Computed values

Formula & Case & Theory & Remark & Result \\
\hline
an O vacancy with added 2 H near the interface of Al2O3 on GaN(0001) & 4.8 Å into the amorphous Al2O3 from interface 1, the Ga face, (0001), of GaN against Al2O3 & HSE06 & one site in one model; the passivant doesn't stay bonded at the defect; a nearby site is lower; a lower state of another sort isn't counted; this method missed its lab check & (+4/+2) charge transition level above the VBM of GaN 0.71 eV \\
Ga dangling bond (backed by three N) with Ge in place of the Ga near the interface of HfO2 on GaN(0001) & HfO₂/GaN interface 1, gallium-polar (0001) orientation of the GaN, 0.7 Å into the GaN & HSE06 & one site in one model; this method missed its lab check & (+2/+1) charge transition level above the VBM of GaN 1.27 eV; (+1/0) charge transition level above the VBM of GaN 1.68 eV \\
an Al vacancy near the interface of pseudomorphic Al0.25Ga0.75N on GaN(0001) & 6.1 Å into the Al0.25Ga0.75N from interface 2, the N face, (000-1), of GaN against Al0.25Ga0.75N, at a site bonded to 4 N & r2SCAN & one site in one model; not converged with the cell's size; the same calculation in HSE06 missed its lab check & (-2/-3) charge transition level above the VBM of GaN 1.60 eV \\
N dangling bond (backed by two Si) near the interface of Si₃N₄ on the polar faces of GaN & interface 1 between GaN (Ga face, (0001)) and amorphous Si₃N₄, 5.3 Å into the Si₃N₄ & HSE06 & one site in one model; this method missed its lab check & (+1/0) charge transition level above the VBM of GaN 1.82 eV; (0/-1) charge transition level above the VBM of GaN 1.93 eV \\
an O vacancy near the interface of SiO2 on GaN(1-100) & 4.5 Å into the amorphous SiO2 from interface 1, at a site bonded to 2 Si & TASK & one site in one model; a metastable level in HSE06; the same calculation in HSE06 missed its lab check & (+1/0) charge transition level above the VBM of GaN 0.09 eV \\